Simulation summary

Compound  Space group  System  Method  Remark  Ionization energy [eV]
ordered Hg0.5Zn0.5S(11-20) slab  R3m  4.0 Å film  DFT (PBEsol)  -  5.88
Ag2GeS2Se(1 1 0) slab  Cmc21  18.0 Å film  HSE12s  -  6.40
Hf2TiS6  -  neutral point defect S_Hf in a sheet, 36-atom cell  DFT (r2SCAN)  doubtful  6.59
Ca2RhF8(0 0 1) slab  C2/m  8.5 Å film  DFT (r2SCAN)  -  6.44
Cd2ZnSe3(1 1 0) slab  Cmc21  8.2 Å film  HSE12  -  6.63
Ti3Pt2NiGe3(0 1 0) slab  Imm2  12.3 Å film  DFT (PBEsol)  -  4.31
Y2Ti2O5S2 (yttrium titanium oxysulfide)  I4/mmm  (1 0 1) slab, 7.4 Å film  EV93  -  4.65
Sb2SSe2  R3m  freestanding sheet, 3 layers  rVV10  doubtful  6.02
CdHfF6(0 0 1) slab  Fm-3m  4.2 Å film  HISS+SOC  -  11.48
NaMoF6  Fm-3m  (001) surface, 8.4 Å film  r²SCAN+rVV10  -  6.01
Cs2In2As2S  -  (110)-oriented film, about 12 Å thick (on the ordered crystal's own axes), with K for the outermost Cs  HSE12  -  4.26
SrAg2Te2  P-3m1  (11-20) surface, 9.3 Å film  HISS  -  5.10